zinc-blende GaP, defect pair of Ga-site Cd and a missing P atom, lowest formation energy configuration for each q; DFT-HSE06 (remark: it may have changed its form; not checked against measurements); ε(0/-1) − E_VBM at +2% (001) biaxial strain, lowest-energy orientation 1.412 eV